Calculated properties

## diffusion of the interstitial B along the Σ11 (113)[1-10] symmetric tilt grain boundary in fluorite CoSi2
RPBE results
remark: not checked against measurements; a path might leave an antisite behind; the defect's lowest form includes an antisite, and might come apart; some host atoms leave their sites in the lowest form
lowest-direction migration energy relative to bulk: -0.71 eV
migration barrier in the easiest direction minus the bulk's, plus the segregation energy: -0.86 eV

## diffusion of the pair of substitutional Si and a vacancy on Ta sites along the (10-13) twin boundary in WC-type TaN
PBEsol results
remark: not checked against measurements; not relaxed in its magnetic state
lowest-direction migration energy relative to bulk: -1.13 eV
migration barrier in the easiest direction minus the bulk's, plus the segregation energy: -4.54 eV